Simulation summary

With r2SCAN molecular dynamics, we obtain for the recoil ejection of F from the surface of monoclinic HfO₂(1̄11) with a hydroxylated surface of 2.3 μ1-OH and 2.3 bridging OH per nm², in which 3.1 OH per nm² were replaced by F (single trajectory, F bonded to 2 Hf atoms of the slab and 1.11 Å lower than the highest atom, given 8.337 eV of kinetic energy along the outward normal, 1.31 nm² supercell, T = 0 K) (remark: the fragment may still share charge with the slab where its flight was stopped) a local moment μ_F (within atomic spheres, t = 5.99 fs) of 0.00 μ_B, a local moment μ_F (within atomic spheres, t = 12.68 fs) of 0.00 μ_B, a local moment μ_F (within atomic spheres, t = 19.1 fs) of 0.00 μ_B, a local moment μ_F (within atomic spheres, t = 27.88 fs) of 0.00 μ_B, a local moment μ_F (within atomic spheres, t = 36.88 fs) of 0.00 μ_B and a local moment μ_F (within atomic spheres, t = 47.38 fs) of 0.27 μ_B.